DFT results

1. rhombohedral Al4PdYGe2 (space group R-3m): r2SCAN average Bader volume per Y atom 16.4 Å3, average Bader volume per Pd atom 35.8 Å3, average Bader volume per Al atom 8.6 Å3, average Bader volume per Ge atom 34.3 Å3
2. orthorhombic NiScY2 (space group Pnma): r2SCAN average Bader volume per Y atom 21.2 Å3, average Bader volume per Sc atom 17.6 Å3, average Bader volume per Ni atom 34.2 Å3
3. monoclinic SnCoBr6 (space group C2/c): r2SCAN+U+rVV10 average Bader volume per Co atom 11.5 Å3, average Bader volume per Sn atom 14.6 Å3, average Bader volume per Br atom 34.0 Å3
4. orthorhombic Zn3Cu3Pt2 (space group Pmmm): r2SCAN average Bader volume per Pt atom 18.8 Å3, average Bader volume per Cu atom 11.5 Å3, average Bader volume per Zn atom 11.0 Å3
5. orthorhombic Zn2Rh (space group Pnma): r2SCAN average Bader volume per Rh atom 17.2 Å3, average Bader volume per Zn atom 11.7 Å3
6. orthorhombic LaOS (space group Cmce): r2SCAN average Bader volume per La atom 19.4 Å3, average Bader volume per O atom 14.8 Å3, average Bader volume per S atom 24.4 Å3
7. ZnCrAs2O7 (space group P21/c): r2SCAN+U average Bader volume per Zn atom 9.3 Å3, average Bader volume per Cr atom 11.6 Å3, average Bader volume per As atom 7.5 Å3, average Bader volume per O atom 14.3 Å3
8. cubic BaGe2S5 (space group Fd-3m): r2SCAN+rVV10 average Bader volume per Ba atom 28.4 Å3, average Bader volume per Ge atom 12.4 Å3, average Bader volume per S atom 31.0 Å3
9. BaAg3Ga2 (space group P6/mmm): r2SCAN average Bader volume per Ba atom 27.1 Å3, average Bader volume per Ag atom 22.7 Å3, average Bader volume per Ga atom 18.6 Å3
10. NbW2 (space group P-3m1): r2SCAN average Bader volume per Nb atom 14.0 Å3, average Bader volume per W atom 17.7 Å3
11. monoclinic BiRh2Hf2Sb (space group Pm): r2SCAN average Bader volume per Hf atom 15.1 Å3, average Bader volume per Rh atom 22.0 Å3, average Bader volume per Bi atom 26.8 Å3, average Bader volume per Sb atom 25.3 Å3
12. monoclinic KRbSiSe3 (space group C2/m): r2SCAN+rVV10 average Bader volume per Rb atom 29.5 Å3, average Bader volume per K atom 22.2 Å3, average Bader volume per Si atom 8.6 Å3, average Bader volume per Se atom 42.5 Å3